Calculated properties

Calculations on Mn3Fe4 (R3m) with r²SCAN+rVV10 (remark: not the ground state) yield a DOS within ~0.4 eV of EF of 0.827 states/eV per atom, a spin polarization around the Fermi energy of -60.67 % and a maximum atom-resolved spin moment of 3.694 μB.

Calculations on the (1 1 0) surface of Ti3Ni2 (P4/mmm) (8.4 Å film) with hybrid DFT (HSE06) yield a calculated bandgap of 0.00 eV.

With DFT (r2SCAN), we obtain for the (1 0 0) surface of RbAgInCl6 (C2) (6.9 Å film) a DOS within ~0.2 eV of EF of 0.614 states/eV per atom.

With GAM, we obtain for YScCTe (P63mc) a DOS within ~0.2 eV of EF of 0.279 states/eV per atom.